crystal; symmetry; system; theory; remark; result
PmUSn3; P-1; -; DFT-r2SCAN; -; formation enthalpy -0.51 eV/atom
InO; P63/mmc; no spin; DFT-r2SCAN; -; volume per atom 16.5 Å^3/atom
Sr2Zr7O16; R-3; -; DFT-HSE06; -; formation enthalpy -3.54 eV/atom
SrY2Te4; Cmcm; -; r2SCAN+rVV10; -; "elastic shear modulus 22 GPa; Young's modulus 56 GPa"
lithium iron(II) phosphate; Pnma; -; r2SCAN+U; -; "volume change upon lithium uptake relative to the lithium-free structure 5.5 %; average open-circuit voltage (OCV) for full lithium removal 3.38 V; avg. E_bind per Li atom 3.38 eV; ΔE vs. competing phases (all Li extracted) -22 meV/atom; gravimetric energy density as a cathode for Li-ion batteries 574 Wh/kg"
PrZn3WN5; P21; -; DFT-r2SCAN; -; formation enthalpy -0.53 eV/atom
rubidium polyphosphate; P1; -; an optimally tuned hybrid with spin-orbit coupling; -; theoretical Eg 9.19 eV
Y3Sc2Al3O12 garnet; -; -; DFT-r2SCAN; -; "elastic shear modulus 92 GPa; Young's modulus 234 GPa"
MoSbS4; P3; -; r2SCAN+rVV10; -; formation enthalpy -0.56 eV/atom
HfVO4; C2/m; -; r2SCAN+U; -; theoretical direct band gap 1.48 eV
HfVF6; R-3; (01-12) surface; DFT-r2SCAN; -; surface energy per unit area 0.49 J/m2
NbMnSi; P-62m; -; DFT-r2SCAN; -; energy of the lowest non-ferromagnetic order relative to the ferromagnetic state -79.3 meV per magnetic atom
Ti13Mn5Cu6O4; R-3m; compare: mixture; RPBE against the same mixture relaxed again; -; RPBE energy relative to the mixture of competing phases 0.0 meV/atom
Zr2TiO6; P21/c; -; DFT-r2SCAN; -; volume per atom 11.4 Å^3/atom
La2ZrO5; Pnma; -; DFT-r2SCAN; -; "density 5.65 g/cm^3; energy relative to competing phases 23 meV/atom; cohesion energy 7.21 eV/atom"
LiLa3Rh8; R3m; -; PBEsol+DMFT at 600 K with a fixed double counting; -; share of the density of states projected onto magnetic ions at the poorer gap edge in dynamical mean-field theory (0 if there is no gap or a wide band sets it) 0.00 %
MnIr; P4/mmm; -; DFT-PBEsol; -; "largest site-resolved magnetic moment 2.58 μB; saturation magnetization 0.00 T; modulus of the electron spin polarization P(EF) 0.00 %; energy of the lowest non-ferromagnetic order relative to the ferromagnetic state -297 meV per magnetic atom"
ErCoGe; Pnma; -; DFT-r2SCAN; 4f moments left out; magnetic moment per atom 0.00 μ_B/atom
Mg3Ru2In5; Pmm2; -; DFT-r2SCAN; -; "density 6.55 g/cm^3; energy relative to competing phases 149 meV/atom; cohesion energy 3.01 eV/atom; electronic density of states at the Fermi level N(EF) 0.60 per eV per atom"
Mg2PdO4; Imma; -; DFT-r2SCAN; -; volume per atom 10.9 Å^3/atom
Zn2RhO4; Imma; -; DFT-r2SCAN; -; formation enthalpy -1.29 eV/atom
PtSb2S4; P4/ncc; -; HSE06+D3; -; formation enthalpy -0.34 eV/atom
La3CuO5; P1; -; DFT-r2SCAN; -; volume per atom 17.8 Å^3/atom
KTa10W40Te10; I4/m; -; DFT-r2SCAN; -; formation enthalpy -0.01 eV/atom